Computed values

According to r²SCAN, Y2CuGa2Ge (P-6m2) has an absorption cross section per particle volume (C_abs/V) for a small sphere immersed in water, 400 to 700 nm of 17 μm²/μm³ and an absorption cross section per particle volume (C_abs/V) for a small sphere immersed in water, 700 to 1350 nm of 7.3 μm²/μm³. According to r²SCAN, Zr3Au2Al7 (R-3m) has a CIE 1976 lightness of 80, an a* value of 1, a CIELAB b* (+ yellow, − blue) of 1 and a CIE 1976 a,b chroma of 1. At the r²SCAN level, K2AgBiF6 (P2_1/c) shows a theoretical lowest direct bandgap of 3.86 eV and a theoretical electronic band gap Eg with SOC included of 2.92 eV. At the r2SCAN+rVV10 level, the 121Sb nuclear gamma resonance (NGR) spectrum of Sr3SbP (P2_1/c) shows a Sb Mössbauer shift δ (w.r.t. InSb) of 1.44 mm/s, an electric quadrupole interaction parameter eQV_zz for antimony of 1.59 mm/s, an EFG Vzz (Sb) of -3.62 ×10²¹ V/m² and an antimony electric field gradient (EFG) asymmetry parameter of 0.75. According to r2SCAN+rVV10, Cs2CaEuSb2 (P-4m2) has a distance to the convex hull of 2 meV per atom, a cohesive energy per atom of 2.96 eV/atom, a density of 4.42 g/cm³ and a ΔHf (incl. SOC) of -0.997 eV/atom. According to r²SCAN, Gd2MoO6 (I4_1/acd) has a mean Bader basin volume V_Bader of Gd of 14.4 Å³, a mean Bader basin volume V_Bader of Mo of 9.6 Å³ and a mean Bader basin volume V_Bader of O of 13.6 Å³. According to r²SCAN, Na2Ta2(P2O7)3 (P6_3/m) has a theoretical min. direct gap (incl. SOC) of 4.02 eV. At the r²SCAN level, LaMnRu (Imma) shows a NN Mn–Ru separation of 2.71 angstrom and a NN La–Ru separation of 2.74 angstrom. At the r²SCAN level, Sr4HgSn2 (R-3m) shows an E_f of -0.74 eV/atom. According to r²SCAN, La8NiIr3Au4 (R-3m) has a CIE 1976 lightness of 77, an a* value of 13, a CIELAB b* (+ yellow, − blue) of 15 and a CIE 1976 a,b chroma of 20. At the r²SCAN level, Pr(OH)2Cl (P2_1/m) shows a me* of 0.96 m₀. At the r²SCAN level, Zr2RhCu (Amm2) shows a width of the hyperbolic region of 0.00 eV and an average interband ε₂ between 800 and 2500 nm of 49. According to r2SCAN+rVV10, Sr3SeS2 (Immm) has a bulk/shear modulus ratio of 1.51, a longitudinal sound velocity vL of 4.94 km s⁻¹, a sound velocity vT (shear mode) of 2.93 km s⁻¹, a mean acoustic wave velocity of 3.25 km s⁻¹, a characteristic Debye temperature Θ of 317 K and a minimum lattice thermal conductivity of 0.65 W m-1 K-1. At the r²SCAN level, MgTi4Zn5 (P4/mmm) shows a density of states at the Fermi energy of 0.38 per eV per atom. According to r2SCAN+rVV10, MgSc2Br6 (C2/m) has a hole mass along the a-axis of 2.0 m₀ and a m*h,b of 2.2 m₀. At the r2SCAN shifted to the HSE06 gap level, TlPm(SO4)2 (C2/m) (remark: 4f levels left out) shows a direct-transition absorption onset at α = 1 × 10⁴ cm⁻¹ of 6.88 eV, a theoretical absorption edge offset above Eg of 0.21 eV, a direct-transition absorption onset at α = 10 × 10⁴ cm⁻¹ of 7.03 eV, an α_dir(589 nm) of 0.00 per μm and a limiting efficiency of a 0.5-micrometre-thick solar cell based on the direct absorption spectrum of 0.0 %. At the r²SCAN level, Mo3Zn3N (Fd-3m) shows a mean atomic volume of 12.7 Å³ per atom. According to r²SCAN, Sr2InIrO6 (Fm-3m) has a NN Ir–O separation of 1.95 angstrom, a NN In–O separation of 2.10 angstrom and a NN Sr–O separation of 2.86 angstrom. According to r2SCAN+rVV10, CdPaI2F6 (Cmmm) has a Re εr at 633 nm wavelength of 0.56 and an ε″(633 nm) of 0.25. At the r²SCAN level, Ti4VMn5 (P4/mmm) shows a Re εr at 633 nm wavelength of 3.9 and an ε″(633 nm) of 17. At the r2SCAN+rVV10 level, Li2Mg(SeO3)2 (P-3) shows an electron DOS mass mde of 2.2 m₀, an electron effective density of states (Nc) at room temperature of 8.4e+19 cm⁻³, an energy of the next conduction band above the lowest one of 0.83 eV, an effective mass of holes of 3.0 m₀, a valence-band density-of-states effective mass of 2.8 m₀ and an effective DOS Nv (T = 300 K) of 1.2e+20 cm⁻³. According to r²SCAN, Na2PaTi2S6 (C2/m) has a mean Bader basin volume V_Bader of Na of 9.3 Å³, a mean Bader basin volume V_Bader of Pa of 18.6 Å³, a mean Bader basin volume V_Bader of Ti of 10.2 Å³ and a mean Bader basin volume V_Bader of S of 29.9 Å³. At the r²SCAN level, BaPd2Ge2 (Cmcm) shows an absorption cross section per particle volume (C_abs/V) for a small sphere immersed in water, 400 to 700 nm of 20 μm²/μm³ and an absorption cross section per particle volume (C_abs/V) for a small sphere immersed in water, 700 to 1350 nm of 6.5 μm²/μm³. At the r²SCAN level, MgNiCu4Zn2 (P4/mmm) shows an E_f of -0.06 eV/atom.